DFT results

Within r2SCAN+rVV10, F2 S2 W1 (space group Cmcm) is found to have a volumetric mass density of 4.701 g/cm³, a mean nearest-neighbor separation of 1.968 angstrom, a lattice parameter c of 7.778 angstrom and an avg. 1NN shell distance (S site) of 2.116 angstrom.
the rubidium magnesium cadmium fluoride Rb₂MgCdF₆ (space group Fm3̄m) (+2% biaxial strain in the (001) plane) was studied in HSE06+BSE, where its E_B of the lowest-lying direct exciton equals 1.667 eV, its photon energy of the first optically allowed exciton resonance equals 5.782 eV and its BSE refractive index at 589 nm equals 1.551.